Calculated properties

DFT-r2SCAN gives Nd₃SbO₇ (Cmcm) (remark: 4f levels left out) a pressure derivative of the band gap of 31.4 meV/GPa, a calculated ∂Eg/∂(ln V) of -4.94 eV, a calculated logarithmic volume derivative of the minimum direct bandgap of -5.15 eV and a B of 157 GPa.
DFT-r2SCAN gives RbUO₂(AsO₄) (C2/c) a 4p orbital population per Rb atom (occupied states) of 6.0, a VBM-referenced center of mass of the occupied Rb 4p partial DOS of -8.42 eV, a 6d orbital population per U atom (occupied states) of 1.7, a VBM-referenced center of mass of the occupied U 6d partial DOS of -3.24 eV, a 5f orbital population per U atom (occupied states) of 2.6 and a VBM-referenced center of mass of the occupied U 5f partial DOS of -1.69 eV.
r2SCAN+U predicts that olivine-type LiMnAsO₄ has a distance to the convex hull of 0.0 meV/atom and a theoretical density of 4.10 g/cm³.
r2SCAN+rVV10 predicts that LiLa2Te4 (P21/m) has a resistivity–mean free path product along the worst axis of 512 ×10⁻¹⁶ Ω m².
r2SCAN+U predicts that BaV₁₀O₁₇ (C2/c) has an average QTAIM charge of Ba of 1.64 e, an average QTAIM charge of V of 1.98 e and an average QTAIM charge of O of -1.26 e.
DFT-r2SCAN gives Hf4VBi2 (I4/mcm) a DOS(EF) of 0.73 per eV per atom.
DFT-r2SCAN predicts that Na₃In₃OsO₈ (R3̄m) has a valence-band effective DOS at 300 K of 4.9e+20 cm^-3, an energy separation to the next valence band of the same spin of 2.72 eV and an absolute VBM↑–VBM↓ separation of 0.59 eV.
r2SCAN+rVV10 gives C₂H₆TeSBr₄ (P1̄) a mh* at 4° from [11̄0] of 1.1 mₑ, an effective mass of holes at 13° to the ab-plane normal of 2.2 mₑ and a mh* at 16° from [110] of 8.2 mₑ.
DFT-HSE06 predicts that RbAl₃P₆O₂₀ (C222₁) has a calculated direct band gap of 7.57 eV and a calculated SOC-corrected band gap of 7.55 eV.
DFT-r2SCAN gives Sr₅Zn₂Bi (I4/mcm) a number of electrons outside the atoms per formula unit of 0.11.
r2SCAN+rVV10 predicts that C₈H₂₀I₄N₂Pb (P2₁/c) has a hole effective mass along the c axis of 0.32 mₑ, a hole mass along the b-axis of 0.32 mₑ and a hole effective mass perpendicular to the bc plane of 15 mₑ.
DFT-r2SCAN gives Sr₂CaTaO₆ (C2/m) an average QTAIM charge of Sr of 1.63 e, an average QTAIM charge of Ca of 1.57 e, an average QTAIM charge of Ta of 3.00 e and an average QTAIM charge of O of -1.31 e.